Within r2SCAN+rVV10, TaTcTe₄ (space group Pmma, #51) is found to have a density ρ of 8.33 g cm⁻³ and a cohesive energy (E_coh) of 4.54 eV/atom.
SbTeI (space group Pnma, #62) was studied in optB86b-vdW, where its magnetic moment per atom equals 0.00 Bohr magnetons per atom.
Within r2SCAN+U, Ba₅Mn₃As₂F₁₀ (space group P4mm, #99) is found to have a magnetic moment per atom of 0.25 Bohr magnetons per atom.
Within HSE06+D3, Mg2P2Se6 (space group R-3) is found to have a magnetic moment per atom of 0.00 Bohr magnetons per atom.